Calculations on the Ru₂Al₃(110) surface (I4/mmm) (d_slab = 4.3 Å) with PET-MAD-S 1.6 (machine-learned potential) yield a surface energy of 2.22 J/m2. With SevenNet-l3i5 (machine-learned potential), we obtain for the Co₄Ni₃(100) surface (Immm) (d_slab = 3.6 Å) a surface energy of 2.49 J/m2. Calculations on the ScPdGa(001) surface (Pnma) (d_slab = 11.2 Å) with DFT-HSE06 (remark: doubtful: it includes the strain energy of another functional's geometry) yield a surface energy of 1.90 J/m2. With mBEEF, we obtain for the AgGa₂Al₃(010) surface (C2/m) (d_slab = 8.7 Å) (remark: doubtful: it includes the strain energy of another functional's geometry) a surface energy of 0.76 J/m2.